Ba4Cu8TeSe7 (Pm) / PBEsol / volume 21 Å³/atom